Calculated properties

crystal & system & theory & average net Bader charge of 2 oxygen atoms at a distance of 3.8 Å from the defect centre [e] & q$_{Bader}$(O) for one atom 4.8 Å from the defect center [e] & q$_{Bader}$(O) for one atom 4.9 Å from the defect center [e] & q$_{Bader}$(O) for one atom 5.0 Å from the defect center [e] & q$_{Bader}$(O) for one atom 5.3 Å from the defect center [e] \\
\hline
monoclinic HfO$_{2}$ & S$_{O}$-Sn$_{Hf}$ pair, charge 0, on the O site with 3 Hf at 2.04 to 2.14 Å & r2SCAN & -1.29 & -1.29 & -1.35 & -1.30 & -1.34 \\